Calculated properties

According to PBEsol ΔSCF on r²SCAN+rVV10 geometries, an O atom (in C5H7O2; bonded to C, and to 2 Rh of the surface) of the adsorbed product of the step Cu(acac)2 → Cu(acac)* + acac* on bare Rh(111) (coverage 1.01 per nm²) (remark: its lab check passed, but had no case like this; the product may have lower forms) has an O 1s core-level binding energy relative to E$_{F}$ (calibrated against one experimental peak) of 530.70 eV.

According to optB88-vdW//rev-vdW-DF2, BF adsorbed on Ir(100) (remark: the same calculation in rev-vdW-DF2 missed its lab check) has a formation energy taking BH$_{3}$(g), HF(g) and H$_{2}$(g) as reference states of -3.55 eV.

At the PW6B95-D3(BJ)//ωB97X-D3(BJ) level, the gas-phase ligand exchange Cu(P(CH3)3)(acac) + SiH3N(CH3)2 → Cu(N(CH3)2)(P(CH3)3) + SiH3OC(CH3)(CHC(CH3)(O)) (acac: acetylacetonate) (remark: not checked against measurements) shows a 298 K reaction enthalpy of 118.2 kJ/mol.

According to HSE06 ΔSCF on r²SCAN geometries, Al on Ti's site next to F on O's site in rutile TiO2 in P42/mnm (charge 0, atom: F with 1 Al at 1.91 Å, 2 Ti at 2.16 to 2.18 Å and 1 O at 2.47 Å, part of the defect) (remark: such values missed their lab check, which had only other elements) has a F 1s XPS chemical shift vs. F on the O site (q = +1) of 0.17 eV.

According to rev-vdW-DF2, Ga in place of one Sc atom in the top plane of the Sc-terminated ScSi(010) surface (axes c < a < b) (remark: run without spin, though it may be magnetic) has a signed vertical distance of Ga above the clean slab's top atoms of 0.33 angstrom, a shift of Ga from its lattice site of 0.33 angstrom, a distance from the gallium atom to its nearest silicon neighbor of 2.83 angstrom, a distance from the gallium atom to its nearest scandium neighbor of 3.44 angstrom, a Bader charge on Ga of 0.14 e and a maximum host-atom displacement of 0.05 angstrom.

At the r²SCAN+rVV10 level, Bi6 cluster adsorbed on monolayer MoSe$_{2}$ (lowest-energy isomer identified, without surface reaction) (remark: this method missed its lab check) shows a cluster binding energy per atom vs. separated adatoms on the surface (positive = bound) of 1.77 eV, a dissociation energy for loss of one atom as an isolated adatom of 2.15 eV, a binding energy per atom relative to free atoms (positive = bound) of 2.10 eV, an energy to split into supported clusters of 4 and 2 atoms of 1.39 eV and an energy to split into supported clusters of 3 and 3 atoms of 2.33 eV.

According to binary-encounter-Bethe (BEB) theory on G0W0 levels//ωB97X-D3(BJ), gaseous AsH2(SMe) (name: (methanethiolato)arsine) (remark: not checked against measurements) has a Maxwellian electron-impact ionization rate coefficient at T$_{e}$ = 2 eV of 5.1e-16 m³/s, a Maxwellian electron-impact ionization rate coefficient at T$_{e}$ = 3 eV of 3.7e-15 m³/s, a Maxwellian electron-impact ionization rate coefficient at T$_{e}$ = 5 eV of 2.2e-14 m³/s and a Maxwellian electron-impact ionization rate coefficient at T$_{e}$ = 10 eV of 1e-13 m³/s.

According to HSE, an O atom (bonded to 2 Si at 1.63 to 1.64 Å with an angle of 142°; 3.8 Å from the defect's centre; 2.0 Å into the amorphous SiO2 from the SiO2/HfO2 interface nearest the channel's lower face) at a Si dangling bond (backed by two Si and one O) with added OH (charge 0; 0.7 Å into the amorphous SiO2 from the Si/SiO2 interface at the channel's lower face) in a stack of Si(001)/SiO$_{2}$/HfO$_{2}$ structure with lanthanum incorporated in the gate dielectric (remark: one small model of the interface) has an IAO partial charge on O in the ground state of -0.92 e.

At the rev-vdW-DF2 on r²SCAN+rVV10 geometries level, one H guest atom on suspended monolayer graphene with a V$_{2}$ vacancy in which the 4 rim carbons are replaced by N (where the atom lands) shows a net magnetic moment of 0.84 Bohr magnetons.

According to LAK on r²SCAN geometries, an O vacancy holding one H (charge 0; as H on metal; the missing O was bonded to 1 Ga and 2 Zn; nearest metals Ga at 1.6 Å, Zn at 1.9 Å, Zn at 1.9 Å, Zn at 2.9 Å and Ga at 3.2 Å) in amorphous Ga-Zn mixed oxide with a molar Ga-to-Zn ratio of 1:5 (remark: not checked against measurements; a learned potential made the glass; it may ionize in a larger cell; this form is never the stable one in HSE06) has an rms EPR linewidth ΔB$_{rms}$ (whole pattern, In, Ga and H hyperfine structure) of 73.2 mT, a root-mean-square width of the entire electron spin resonance spectrum arising from indium, gallium and hydrogen hyperfine interactions (neglecting the nucleus that broadens it most) of 3.7 mT and an unpaired-spin participation ratio relative to the cell size (about 150 atoms) of 0.056.

According to HSE06 on r²SCAN geometries, a Zn atom (bonded to 5 O at 1.89 to 2.44 Å) in amorphous Ga-Zn oxide (Ga:Zn = 5:1) (defect-free, quenched sample 3) (remark: such values missed their lab check; a learned potential made the glass) has a ⁶⁷Zn quadrupolar coupling constant C_Q of -29.3 MHz.

According to r²SCAN ΔSCF on r²SCAN+rVV10 geometries, an O atom (in COS; bonded to C, and to Si of the surface; accepting an H bond from O) of reacted COS (turned into C2H3OS (with CH3 from the slab, on Si)) on (101) surface of α-cristobalite SiO$_{2}$ bearing 2.4 trimethylsiloxy and 2.4 OH groups per square nanometer (adsorbed at an areal density of 0.61/nm²) (remark: its lab check passed, but had no case like this; one of several forms of this termination; other products may be lower) has an O 1s BE (vs. E$_{vac}$ of the adsorbate-free surface, one-point calibration to experiment) of 537.85 eV, a binding energy offset of the oxygen 1s photoemission peak from the substrate's own peak of 0.59 eV, an initial-state O 1s chemical shift referenced to the substrate signal of 1.00 eV and a final-state contribution to the O 1s core-level shift relative to the substrate peak of -0.41 eV.